First-principles data

r2SCAN predicts that neutral silicon on the manganese site in melilite-type Sr2MnSi2O7 (48 atoms per supercell) (remark: doubtful: the moment doesn't fit the electron count, so bands are partly filled on this k-mesh) has a net magnetic moment of the simulation cell (spin only) of 14.23 μB and a highest spin moment of any atom of 4.207 μB.

HSE03 gives the (100) surface of CsK2AsO4 (I-42m) (12.7 Å film) an IP of 5.93 eV.

HSE06+D3(BJ) gives a two-dimensional structure of ordered BiOBr0.5I0.5 (P4mm) (number of layers: 1) an effective mass of electrons of 0.23 m₀.

HSE06 predicts that the (100) surface of Cd2SnO4 (dicadmium stannate) (C2/m) (10.0-Å-thick slab) has an electron affinity (EA) of 4.49 eV.

HSE06 predicts that a platinum atom occupying a nickel lattice site in Hf4NiSi (I422) (site fraction 1/4) (remark: doubtful: the average over energy may be far from the value at the Fermi level itself, and can even change the other way) has a DOS within ~0.4 eV of E_F of 0.746 states/eV per atom.

PBEsol predicts that ScAgCr2O8 (I-4m2) has a V/N of 12.2 Å³/atom.

PBEsol gives the (001) surface of Zr8Cu (I4/mmm) (6.3-Å-thick slab) an E_surf of 1.62 J/m^2.

PBEsol gives Co3Pd2Ni3 (R3m) a formation enthalpy of 0.08 eV atom⁻¹.

PBEsol gives As substituting for N (site 2 of 6) in TaW4MoN6 (P3m1) (1 in 24) a ΔE_sub of 0.93 eV.

r2SCAN+SOC predicts that Zr substituting for W (site 1 of 2) in TaW2MoP4 (P3m1) (1 in 8) has a DOS within ~0.4 eV of E_F of 0.377 states/eV per atom.

r2SCAN gives the (100) surface of BaAu2P4 (Fddd) (6.5 Å film) an E_vac − E_F of 4.21 eV.

PBEsol predicts that the (001) surface of MnAlSi (P4/nmm) (17.1 Å film) has an E_surf of 1.80 J/m^2.